Calculations on Rh3Co2 in Cmmm with DFT (PBEsol) yield a lowest optical phonon at the zone centre (negative if imaginary) of 124.9 cm⁻¹. Calculations on CuGa4MnSe8 in R3m (+3% biaxial strain in the (0001) plane) with HSE06 hybrid DFT yield a net magnetic moment of 0.3 μB/atom. With DFT (PBEsol), we obtain for Zr3Co3Zn2Hg in Amm2 (biaxially strained by -4.5% in the (001) plane, cell otherwise fixed) a net magnetic moment of 0.0 μB/atom. Calculations on SrCaPb2Se4 in Imma with r2SCAN meta-GGA yield a calculated smallest direct gap of 2.247 eV. Calculations on BaTa2S6 in C2/m (+1% isotropic strain within the (100) plane) with r2SCAN meta-GGA yield a volume of 27 Å³/atom. Calculations on K2ZrF4Br2 in I4/mmm with DFT (PBEsol) (remark: doubtful) yield a mean electron effective mass of 4.17 m_e. Calculations on elemental nitrogen (N) in Cmcm (external pressure of 4.5 GPa) with G0W0+BSE yield a binding energy of the lowest direct exciton of 4.610 eV, an energy of the lowest bright exciton of 11.34 eV and a refractive index at 589 nm with excitons of 1.430. Experiment gives N2 (solid) at ambient pressure a refractive index of 1.22 (at 488 nm, 60 K). Calculations on ordered Ga0.5Al0.5Se in I4/mcm with DFT-LDA yield a calculated band gap of 0.0 eV. Calculations on GaB5N3As3 in Cm with DFT (PBEsol) yield a volume of 12 Å³/atom. Calculations on NaBi in P6_3/mmc with PET-MAD-S 1.6 (machine-learned potential) yield a formation energy of 0.0 eV/atom. As measured, NaBi (P4/mmm) has a formation enthalpy of -15.6 kcal/mol (298 K). Calculations on LaAg4Al3 in R-3m with HSE06 hybrid DFT yield a calculated band gap of 0.0 eV. With r2SCAN meta-GGA, we obtain for CdMnTe2 in R3m (remark: not the ground state) a largest spin moment on one atom of 4.445 μB.